Relaxed structures from a DFT study of Hf on La's site next to a vacancy of La in La2O3 (P-3m1)

They can include metastable forms, forms that only their symmetry keeps from distorting, and reference structures, such as a clean host or a free molecule. Many lattices were held, and may come from another functional. Learned potentials proposed many of the starting structures, and made any amorphous part.

A supercell with the defect (1 Hf, 46 La and 72 O atoms, charge -3, net moment 1 μB), relaxed in HSE06:
119
Lattice="0 13.6321 0 11.8057 -6.816 0 0 -6.816 -12.254" pbc="T T T"
O 7.834 -6.89 -12.196
O 5.808 -3.484 -12.222
O 1.858 -3.084 -12.194
O 3.985 -0.049 -12.224
O 2.281 3.339 -12.178
O 5.953 3.363 -12.203
O 4.103 -6.98 -12.107
O 9.547 -3.501 -12.071
O 7.784 -0.06 -12.135
La 11.799 -4.433 -10.851
La 2.038 5.77 -10.879
La 0.114 -4.466 -10.789
La 9.688 -1.228 -10.802
La 7.859 2.205 -10.759
La 5.929 -7.994 -10.725
La 9.862 -7.959 -10.711
La 3.999 -4.574 -10.744
La 7.882 -4.591 -10.733
La 1.95 -1.116 -10.726
La 5.85 -1.137 -10.733
La 3.921 2.304 -10.736
O 11.804 -2.136 -10.257
O 9.928 1.107 -10.25
O 7.948 -9.156 -10.058
O 9.891 -5.704 -10.089
O 5.892 1.105 -10.054
O 1.915 1.181 -10.098
O 11.8 -9.036 -10.013
O 5.913 -5.74 -10.027
O 2.04 -5.619 -10.02
O 3.899 -2.301 -10.043
O 7.794 -2.299 -10.033
O 3.948 4.559 -10.016
O 11.784 -4.386 -8.454
O 9.779 -1.139 -8.378
O 7.854 2.185 -8.371
O 1.969 5.717 -8.354
O 4.034 -4.572 -8.312
O 7.886 -4.561 -8.271
O 0.017 -4.502 -8.274
O 5.874 -1.145 -8.257
O 3.927 2.281 -8.269
O 5.952 -8.007 -8.225
O 9.855 -7.955 -8.216
O 1.944 -1.107 -8.215
La 11.803 -2.17 -7.756
La 9.901 -5.645 -7.669
La 1.896 1.209 -7.69
La 9.864 1.16 -7.694
La 3.905 4.566 -7.656
La 5.946 -5.735 -7.625
La 3.901 -2.315 -7.643
La 7.849 -2.285 -7.632
La 5.875 1.111 -7.646
La 7.935 4.457 -7.629
La 2.014 7.998 -7.65
La 0.007 -2.272 -7.534
O 2.202 -3.509 -6.268
O 0.011 0.402 -6.274
O 9.62 3.208 -6.279
O 11.741 0.019 -6.17
O 1.889 3.474 -6.185
O 5.947 -3.443 -6.07
O 9.85 -3.355 -6.137
O 7.817 -0.057 -6.084
O 5.868 3.301 -6.058
O 3.944 6.787 -6.133
O 7.949 -6.785 -6.029
O 3.892 0.016 -6.048
O 0.002 -2.203 -4.837
La 11.804 -4.423 -4.723
La 3.969 -4.567 -4.637
La 7.872 -4.572 -4.594
La 5.898 -1.194 -4.592
La 2.034 -1.068 -4.647
La 9.801 -1.108 -4.616
La 7.779 2.239 -4.58
La 3.977 2.275 -4.574
La 11.766 2.279 -4.579
La 1.944 5.725 -4.628
La 9.799 -7.863 -4.524
La 5.886 5.585 -4.548
O 3.894 -2.301 -3.975
O 11.785 -2.189 -3.954
O 1.92 1.198 -3.967
O 9.798 1.156 -3.979
O 3.827 4.536 -3.964
O 7.92 4.523 -3.986
O 5.931 7.899 -3.951
O 1.973 7.998 -4.025
O 9.897 -5.581 -3.929
O 7.88 -2.304 -3.924
O 5.813 1.017 -3.908
O 2.145 -0.822 -2.273
O 11.804 2.173 -2.269
O 0.17 2.279 -2.274
O 5.895 -1.189 -2.157
O 9.818 -1.095 -2.18
O 7.863 2.185 -2.152
O 1.992 5.759 -2.215
O 9.657 5.835 -2.185
O 3.968 9.086 -2.211
O 7.917 -4.577 -2.115
O 5.876 5.699 -2.147
O 3.548 2.078 -1.902
Hf 1.794 1.088 -1.841
La 9.931 -5.641 -1.553
La 7.85 4.487 -1.557
La 1.942 8.035 -1.557
La 3.872 -2.257 -1.526
La 7.891 -2.261 -1.494
La 5.826 1.134 -1.512
La 9.877 1.179 -1.533
La 3.902 4.505 -1.516
La 0.029 4.619 -1.519
La 5.901 7.938 -1.507
O 0.673 0.585 -0.198
O 9.959 -3.339 -0.088
O 0.009 6.827 -0.044
